We ran LDA on the (10$\bar{1}$0) face of Sc$_{6}$FeSe$_{2}$ in P$\bar{6}$2m, no. 189 (19.0 Å thick) (remark: doubtful: the cells may differ in a second way, such as a distortion that only some of them made, so their differences needn't come from the stated change) and found that its DOS near E$_{F}$ (about ±0.2 eV) is 1.063 states/eV per atom.
We ran HSE06 on the (100) face of MgPb$_{4}$S$_{4}$Se in C2/m, no. 12 (11.8 Å thick) and found that its computed min. direct gap is 1.847 eV.
We ran HSE06 on the (100) face of ZrTiCu in I4mm, no. 107 (9.2 Å thick) and found that its electron work function is 3.52 eV.
We ran PET-OMat-S (machine-learned potential) on a neutral Ti vacancy in Ti4NbN4 in I4/m (36-atom cell, from the pure elements) and found that its ΔE$_{f}$ is 3.59 eV.
When the (11$\bar{2}$0) face of In$_{3}$AlAs$_{2}$Sb$_{2}$ in P3m1, no. 156 (8.8 Å thick) is calculated with LDA, the valence band maximum below the vacuum level is 5.03 eV.
When TiAu$_{4}$ in I4/m, no. 87 is calculated with LAK (remark: doubtful: the average over energy may be far from the value at the Fermi level itself, and can even change the other way), the DOS near E$_{F}$ (about ±0.4 eV) is 0.688 states/eV per atom.
When Pb substituting for Al in a sheet of AlCl3 (1 in 8) is calculated with HISS, the computed maximum gap around the Fermi energy is 4.872 eV, the computed HOMO-LUMO energy gap ΔE$_{HL}$ is 1.122 eV, the net μ$_{spin}$ per cell is 1 μ_B and the maximum atom-resolved spin moment is 0.255 μ_B.
When SrCaMg$_{4}$Ag$_{2}$ in Pmm2, no. 25 is calculated with r2SCAN, the density is 3.510 g/cm³, the average nearest-neighbor distance is 2.996 Å, the a is 4.837 Å, the unit cell dimension b is 6.197 Å, the lattice parameter c is 6.956 Å and the average nearest-neighbor distance around Ag (CN = 6) is 2.901 Å.
When In$_{5}$NP$_{2}$As$_{2}$ in Cm, no. 8 is calculated with PBEsol, the Debye temperature Θ$_{D}$ from the average sound velocity is 271.3 K.
We ran HSE06 on TaCo$_{3}$ in I4/mmm, no. 139 and found that its DOS near E$_{F}$ (about ±0.2 eV) is 0.305 states/eV per atom, its spin polarization near the Fermi level is -33.12 % and its maximum atom-resolved spin moment is 1.739 μ_B.
We ran PBEsol+SOC on the (110) surface of Ta2MnFe in P4/mmm (4.3 Å film) (remark: doubtful: it includes the strain energy of another functional's geometry) and found that its E$_{surf}$ is 2.77 J/m^2.
When Hf2ZrSnSe8 in P2/m is calculated with rVV10, the a is 6.699 Å, the unit cell dimension b is 3.819 Å and the lattice parameter c is 12.35 Å.
When SrCaNi4Sn2 in P-6m2 is calculated with HISS, the DOS near E$_{F}$ (about ±0.4 eV) is 0.445 states/eV per atom.
We ran r2SCAN+SOC on a neutral Ca-on-Pb antisite in Sr$_{2}$CaPbSe$_{4}$ in P2/m, no. 10 (32-atom supercell, referenced to the pure elements) and found that its ΔE$_{f}$ is -3.57 eV.
When Co at the vanadium position in vanadium(II) selenide in Cmcm, no. 63 (1 of 16 replaced) is calculated with PBEsol, the ΔE$_{sub}$ is 1.08 eV.
When the neutral C interstitial in Ba$_{2}$Rh in P$\bar{3}$m1, no. 164 (cell size N$_{atoms}$ = 36) is calculated with WC, the DOS near E$_{F}$ (about ±0.4 eV) is 0.553 states/eV per atom.